BaOSeZn in P63mc, No. 186
functional: PBEsol+U
mean clamped-ion dielectric constant: 5.432
n∞ (orientational average): 2.331
birefringence (ne − no): -0.286